Simulation summary

## In2GeSe4 [C2/m, #12]
HSE06+SOC results
undoped Seebeck coefficient with scattering by density of states (300 K): -503 μV/K
undoped Seebeck coefficient with scattering by density of states (600 K): -197 μV/K
undoped Seebeck coefficient with scattering by density of states (900 K): -137 μV/K

## GeSb2Se4 [R3m, #160]
r2SCAN+SOC results
remark: The undoped crystal's own electrons and holes change the coefficient by 10 μV/K or more up to 10¹⁹ per cm³ at 300 K, up to 10²⁰ at 600 K and up to 10²⁰ at 900 K, and the second set's often at heavier doping and lower temperature too. Those values, of which some even have their sign reversed, hang on the gap, and on giving electrons and holes the same relaxation time. r2SCAN usually makes a gap too narrow. HSE06 gives these bands a gap of 0.08 eV
undoped Seebeck coefficient with scattering by density of states (300 K): -50 μV/K
undoped Seebeck coefficient with scattering by density of states (600 K): -20 μV/K
undoped Seebeck coefficient with scattering by density of states (900 K): -13 μV/K

## Tl4O3 [P21/m, #11]
HSE06+SOC results
undoped Seebeck coefficient with scattering by density of states (600 K): -942 μV/K
undoped Seebeck coefficient with scattering by density of states (900 K): -658 μV/K

## OsSi2 [C2/m, #12]
HSE06+SOC results
undoped Seebeck coefficient with scattering by density of states (300 K): -139 μV/K
undoped Seebeck coefficient with scattering by density of states (600 K): -59 μV/K
undoped Seebeck coefficient with scattering by density of states (900 K): -21 μV/K

## SrSbSe2F [P4/nmm, #129]
r2SCAN+SOC results
remark: The undoped crystal's own electrons and holes change the coefficient by 10 μV/K or more up to 10¹⁹ per cm³ at 300 K, up to 10¹⁹ at 600 K and up to 10²⁰ at 900 K, and the second set's often at heavier doping and lower temperature too. Those values, of which some even have their sign reversed, hang on the gap, and on giving electrons and holes the same relaxation time. r2SCAN usually makes a gap too narrow. HSE06 gives these bands a gap of 0.06 eV
undoped Seebeck coefficient with scattering by density of states (300 K): 51 μV/K
undoped Seebeck coefficient with scattering by density of states (600 K): 53 μV/K
undoped Seebeck coefficient with scattering by density of states (900 K): 45 μV/K

## RuBr3 [Pmmn, #59]
r2SCAN+SOC results
remark: The undoped crystal's own electrons and holes change the coefficient by 10 μV/K or more up to 10²⁰ per cm³ at 300 K, up to 10²¹ at 600 K and up to 10²¹ at 900 K, and the second set's often at heavier doping and lower temperature too. Those values, of which some even have their sign reversed, hang on the gap, and on giving electrons and holes the same relaxation time. r2SCAN usually makes a gap too narrow. HSE06 gives these bands a gap of 1.11 eV; The holes are so heavy that they may hop rather than move in bands, which the calculation assumes
undoped Seebeck coefficient with scattering by density of states (300 K): -316 μV/K
undoped Seebeck coefficient with scattering by density of states (600 K): -192 μV/K
undoped Seebeck coefficient with scattering by density of states (900 K): -157 μV/K

## Cd2TeSe [R3m]
r2SCAN+SOC results
remark: The undoped crystal's own electrons and holes change the coefficient by 10 μV/K or more up to 10¹⁸ per cm³ at 600 K and up to 10¹⁹ at 900 K, and the second set's often at heavier doping and lower temperature too. Those values, of which some even have their sign reversed, hang on the gap, and on giving electrons and holes the same relaxation time. r2SCAN usually makes a gap too narrow. HSE06 gives these bands a gap of 0.77 eV
undoped Seebeck coefficient with scattering by density of states (300 K): -704 μV/K
undoped Seebeck coefficient with scattering by density of states (600 K): -368 μV/K
undoped Seebeck coefficient with scattering by density of states (900 K): -253 μV/K

## SrCaSi [Pnma, #62]
r2SCAN+SOC results
remark: The undoped crystal's own electrons and holes change the coefficient by 10 μV/K or more up to 10¹⁸ per cm³ at 600 K and up to 10¹⁹ at 900 K, and the second set's often at heavier doping and lower temperature too. Those values, of which some even have their sign reversed, hang on the gap, and on giving electrons and holes the same relaxation time. r2SCAN usually makes a gap too narrow. HSE06 gives these bands a gap of 0.86 eV
undoped Seebeck coefficient with scattering by density of states (600 K): -582 μV/K
undoped Seebeck coefficient with scattering by density of states (900 K): -388 μV/K